compound & system & method & remark & decadic logarithm of the rate of uptake on adsorbate-free Si normalised to that on Si$_{3}$N$_{4}$ (lower bound, 400 °C) & decadic logarithm of the rate of uptake on adsorbate-free Si normalised to that on Si$_{3}$N$_{4}$ (lower bound, 500 °C) & decadic logarithm of the rate of uptake on adsorbate-free Si normalised to that on Si$_{3}$N$_{4}$ (lower bound, 600 °C) & upper limit of the log10 uptake rate ratio, bare Si vs. Si$_{3}$N$_{4}$, at 400 °C & upper limit of the log10 uptake rate ratio, bare Si vs. Si$_{3}$N$_{4}$, at 500 °C & upper limit of the log10 uptake rate ratio, bare Si vs. Si$_{3}$N$_{4}$, at 600 °C \\
\hline
bare Si(100), with buckled dimers (p(2×2)) versus amorphous Si3N4 with 4.3 NH2 and 4.3 NH per nm² & initial uptake of (tert-butyl)phosphine with no inhibitor, precursor partial pressure 10 Pa & transition-state theory on r²SCAN+rVV10 (no better than guessing on published processes) & this method missed its lab check on sticking probabilities; first steps on ideal surfaces, not a film's selectivity; one patch of a glass that a learned potential made; the limits are for a further step that takes 1 s or no time; the slab has a lower form; this approach missed its lab check on selectivity; uptake on bare Si may be too low & 14.7 & 11.4 & 9.4 & 18.5 & 17.1 & 15.7 \\